Q: What does PBEsol+DMFT give for a (10-10)-oriented surface of rhombohedral AuCoS2 (R-3m, No. 166) (5.7 Å film)?
A: The largest long-lived d-shell local moment in the paramagnetic state is 0.271 μ_B, the largest instantaneous d-shell magnetic moment is 1.405 μ_B and the ratio of the quasiparticle effective mass to the band mass is 1.329.

Q: What does PBEsol+DMFT give for a (110)-oriented surface of tetragonal Co3Zn (P4/mmm, No. 123) (7.1 Å film)?
A: The largest long-lived d-shell local moment in the paramagnetic state is 1.484 μ_B, the largest instantaneous d-shell magnetic moment is 1.826 μ_B and the ratio of the quasiparticle effective mass to the band mass is 3.704.

Q: What does PBEsol+DMFT give for a (311)-oriented surface of face-centered cubic Pd (3.5 Å film)?
A: The largest long-lived d-shell local moment in the paramagnetic state is 0.157 μ_B, the largest instantaneous d-shell magnetic moment is 0.732 μ_B and the ratio of the quasiparticle effective mass to the band mass is 1.353.

Q: What does PBEsol+DMFT give for Nb substituting for Ta (next to 1 S and 5 Se) in monoclinic TaWSSe3 (Cm, No. 8) (1 in 4)?
A: The largest long-lived d-shell local moment in the paramagnetic state is 0.260 μ_B and the largest instantaneous d-shell magnetic moment is 1.710 μ_B.

Task: estimate the PBEsol+DMFT result for orthorhombic RuAgO3 (Pmmm, No. 47).
Answer: largest long-lived d-shell local moment in the paramagnetic state 0.443 μ_B and largest instantaneous d-shell magnetic moment 1.608 μ_B

Q: What does PBEsol+DMFT give for a thin (110)-oriented layer of WTiO4 (about 7 Å thick ({100} on the underlying tetragonal axes), with Se for the outermost O)?
A: The largest long-lived d-shell local moment in the paramagnetic state is 0.105 μ_B and the largest instantaneous d-shell magnetic moment is 1.349 μ_B.

Task: estimate the PBEsol+DMFT result for Sn substituting for vanadium (7-fold site) in orthorhombic NiV2O6 (Amm2, No. 38) (1 in 8).
Answer: largest long-lived d-shell local moment in the paramagnetic state 1.794 μ_B and largest instantaneous d-shell magnetic moment 1.860 μ_B

Task: estimate the PBEsol+DMFT result for tetragonal Fe5AgGe2 (P-4m2, No. 115) (middle pair).
Answer: largest long-lived d-shell local moment in the paramagnetic state 2.427 μ_B and largest instantaneous d-shell magnetic moment 2.662 μ_B

Q: What does PBEsol+DMFT give for Sn substituting for Se in 1T-VSe2 (1 in 18)?
A: The largest long-lived d-shell local moment in the paramagnetic state is 0.974 μ_B and the largest instantaneous d-shell magnetic moment is 2.043 μ_B.

Q: What does PBEsol+DMFT give for Sb substituting for Cr in Cr (Im-3m) (1 in 32)?
A: The largest long-lived d-shell local moment in the paramagnetic state is 0.148 μ_B and the largest instantaneous d-shell magnetic moment is 1.957 μ_B.

Task: estimate the PBEsol+DMFT result for rhombohedral LiVSe2 (R3m, No. 160).
Answer: largest long-lived d-shell local moment in the paramagnetic state 0.175 μ_B and largest instantaneous d-shell magnetic moment 1.925 μ_B

Task: estimate the PBEsol+DMFT result for tetragonal CaNiGa6 (P4/mmm, No. 123).
Answer: largest long-lived d-shell local moment in the paramagnetic state 0.031 μ_B and largest instantaneous d-shell magnetic moment 0.959 μ_B